| Formula | Method | Ga-F bond length to the leaving ligand in the reactant [Å] | Summed Wiberg-Mayer bond order to the departing ligand | Relaxed force constant of the bond that breaks [N/m] | Σq_Bader over the atoms of the leaving ligand, reactant state [e] | ΔE_elec for dissociation into unrelaxed fragments [kJ mol⁻¹] |
|---|---|---|---|---|---|---|
| gas-phase reaction GaF3 → GaF2 + F | PBE0-D3(BJ) | 1.715 | 0.74 | 473 | -0.69 | 492 |